First-principles data

Ce6Mg23Sn (Fm-3m) by r2SCAN => R at λ = 450 nm 61 %, R at λ = 550 nm 60 %, R at λ = 633 nm 59 %, R at λ = 650 nm 60 %
InZrSc₂B (P4/mmm, No. 123) by r2SCAN => R at λ = 450 nm 52 %, R at λ = 550 nm 47 %, R at λ = 633 nm 45 %, R at λ = 650 nm 45 %
Cu₄PdMg₅ (P4/mmm, No. 123) by r2SCAN => R at λ = 450 nm 73 %, R at λ = 550 nm 79 %, R at λ = 633 nm 76 %, R at λ = 650 nm 75 %
GaZn₃La₂Ge₄ (P-4m2, No. 115) by r2SCAN => R at λ = 450 nm 60 %, R at λ = 550 nm 62 %, R at λ = 633 nm 61 %, R at λ = 650 nm 61 %